{"compound": "SnGeO4 (001) surface", "space_group": "P2_1/c", "system": "7.4 Å film", "method": "DFT-HSE06", "theoretical E_gap [eV]": 2.2}